First-principles data

Al substituting for Ti at the coincidence interface of C54 TiSi2(001) with N-terminated wurtzite AlN(000-1), substituting on the most compressed Ti site, one solute atom per 0.79 nm², matched at 4:9 surface cells, rotated by 0.1°, AlN strained by 2.5% and 1.9%, with a the shortest axis and c the longest by r2SCAN meta-GGA (remark: not checked against measurements; an idealized interface, with no sites tried inside the AlN) -> segregation energy from a substitutional site in bulk TiSi2 (negative if bound) -1.86 eV
P on the Ti site at the (101) twin boundary in C54 TiSi₂, one solute atom per 0.80 nm², Miller indices for the setting with short a, intermediate b and long c by r2SCAN meta-GGA (remark: not checked against measurements) -> segregation energy from a substitutional site in bulk TiSi2 (negative if bound) (most stable site) -0.56 eV